Computed values

We ran DFT (PBEsol) on a vanadium-on-Cr substitution in Y-Cr-Fe compound Y2CrFe [#160] (substituted fraction x = 1/7) and found that its substitution energy is 0.01 eV. We ran r2SCAN meta-GGA on V_Hf^{0} in a sheet of hafnium titanium telluride (HfTi2Te6) (36-atom host supercell, chemical potentials taken from the elemental phases) and found that its formation energy is 4.91 eV. We ran r2SCAN meta-GGA on zirconium iron osmium boride (ZrFe2OsB2) [#65] and found that its density of states within about 0.4 eV of the Fermi level is 0.594 states/eV per atom, its spin polarisation near the Fermi level is -31.88 % and its largest spin moment on one atom is 2.003 μB. We ran AM05 on La substituting for Sr in SrPt2Zn3 [P6/mmm] (1 in 6) (remark: doubtful: it includes the strain energy of another functional's geometry) and found that its substitution energy is -0.51 eV. When Zr_Ta in Ta-Pd compound TaPd [#129] (substituted fraction x = 1/16) is calculated with r2SCAN+SOC (remark: doubtful: it includes the strain energy of another functional's geometry), the substitution energy is -0.58 eV. We ran HSE06 hybrid DFT on V_Te^{0} (next to 3 Cd and 3 Pb) in Cd1 Pb2 Se1 Te2 [#156] (24-atom host supercell, chemical potentials taken from the elemental phases) (remark: doubtful: it includes the strain energy of another functional's geometry) and found that its formation energy is 2.08 eV. We ran DD-r2SCANH on Hf_Zn in zinc telluride (ZnTe) (25% Hf substitution) and found that its theoretical gap between filled and empty levels is 0.000 eV. When Zr_Sc (site 3 of 3) in scandium indium gallium nitride (Sc3In2GaN6) [#6] (substituted fraction x = 1/12) is calculated with DFT-LDA (remark: doubtful: it includes the strain energy of another functional's geometry), the substitution energy is 0.62 eV.